{"compound": "Rb2GeCl2Br4", "space_group": "C2/m", "method": "mTASK", "remark": "doubtful", "harmonic average of the effective mass of holes over crystal directions [m0]": 1.281}
{"compound": "Zn4MoZr", "space_group": "F-43m", "system": "under biaxial strain of +1% in the (111) plane", "method": "HSEsol", "lowest Γ-point phonon frequency excluding acoustic modes (imaginary reported as negative) [cm^-1]": 96.51}
{"compound": "SnZn2Cs4Si", "space_group": "Amm2", "method": "HSE06", "cell volume per atom [Å³/atom]": 41.9}
{"compound": "zircon-type VScO4", "method": "r2SCAN", "lattice thermal conductivity at 300 K, averaged over x, y and z [W/mK]": 4.433, "lattice thermal conductivity perpendicular to the c axis at 300 K [W/mK]": 4.541, "c-axis component of the lattice thermal conductivity tensor at 300 K [W/mK]": 4.217, "average lattice thermal conductivity of the isotopically pure crystal at 300 K [W/mK]": 4.437}